Computed values

Q: What does harmonic transition-state theory on rev-vdW-DF2 give for the surface reaction between Al(CH₃)₂* and WOF₄* giving Al(CH₃)₂F* and WOF₃* on tungsten (110) (remark: this method missed its lab check on barriers; a bond is so stretched that an adsorbate may be little more than its pieces; only an estimate, as no saddle converged)?
A: The log10 of the backward rate constant in site⁻¹ s⁻¹ at 300 °C and unit coverages is 1.8.